Within DFT (PBEsol), the band of the antisymmetric Si-O stretch of O bonded to two Si (one mode per cell) at the reacting site before the step O-SiMe3* + AlCl3 → O-AlCl2* + SiMe3Cl (earlier: SiMe3(NMe2) binds at O-H and loses NMe2 as HNMe2) on hydroxylated α-cristobalite SiO2(101) (single silanols, 4.9 OH/nm²) (simulation cell of 1.6 nm²) is found to have a mean length of the stretching bonds of 1.637 Å.